| Formula | Symmetry | Functional | Result | measured |
|---|---|---|---|---|
| CaNi2MnO6 | C2 | r2SCAN | energy of formation -1.84 eV per atom | - |
| tetragonal Co4 P2 Zr1 | P42/mnm | r2SCAN | net moment 0.00 μB per atom | - |
| monoclinic H2 I2 O1 | Cm | r2SCAN+D4 | energy of formation -0.54 eV per atom | - |
| H2SeCl2O4 | Cm | r2SCAN+D4 | density 2.57 g/cm³ | - |
| orthorhombic Cd1 F2 | Pnma | HSE06 | calculated band gap 5.05 eV | Cd1 F2 (Fm-3m): band gap 8.0 eV (approximate) |
| orthorhombic Ba1 Cs1 I3 | Pnma | r2SCAN+rVV10 | net moment 0.00 μB per atom | - |
| orthorhombic I3 K1 Sr1 | Cmcm | a fit to the RPA's screening (on r2SCAN's bands) | inverse range of the screening 1.16 Å⁻¹ | - |
| Y3Au7In2 | Immm | r2SCAN | density 12.56 g/cm³; cohesive energy 4.17 eV/atom; states at Fermi level 0.45 per eV per atom | - |